Simulation summary

At the optB86b-vdW level, a (0001)-oriented surface of TiMo4 (R-3m, #166) (13.6 Å thick layer) (remark: doubtful: it includes the strain energy of another functional's geometry) shows a surface formation energy of 3.2 J m-2.
At the DFT-LDA level, a (001)-oriented surface of Rb2TcBr2I4 (C2/m, #12) (6.3 Å thick layer) (remark: doubtful: it includes the strain energy of another functional's geometry) shows a surface formation energy of 0.2 J m-2.
At the r²SCAN level, a (010)-oriented surface of KMnF4 (P21/c, #14) (7.7 Å thick layer) shows a surface formation energy of 0.4 J m-2.
At the GGA-PBEsol level, a (010)-oriented surface of Ga2AlBAs4 (Cm, #8) (5.7 Å thick layer) shows a surface formation energy of 0.8 J m-2.
At the GGA-PBEsol level, a (010)-oriented surface of BaRh2Si2 (P21/c, #14) (6.6 Å thick layer) shows a surface formation energy of 1.4 J m-2.
At the GGA-PBEsol level, a (10-10)-oriented surface of Y3RhPd2Sn3 (P-62m, #189) (19.5 Å thick layer) shows a surface formation energy of 1.5 J m-2.
At the r2SCAN+rVV10 level, a (010)-oriented surface of InAuNiSn (C2/m, #12) (8.3 Å thick layer) shows a surface formation energy of 1.3 J m-2.
According to HSE, a (100)-oriented surface of YTi2Ir2 (I4/mmm, #139) (6.3 Å thick layer) (remark: doubtful: it includes the strain energy of another functional's geometry) has a surface formation energy of 1.9 J m-2.